{"compound": "N replacing O, with added H, close to the interface of the a-SiO₂/a-InGaZnO₄ heterostructure, model no. 2", "system": "distance from interface 2 into the amorphous InGaZnO₄: 3.5 Å", "method": "TASK", "remark": "one site in one model; one charge is only metastable; the glass itself may hold the carrier; the passivant doesn't stay bonded at the defect; includes a wider rearrangement of the stack; the same calculation in HSE06 missed its lab check", "+2/+1 trap level above the valence band edge of amorphous InGaZnO₄ [eV]": -0.77}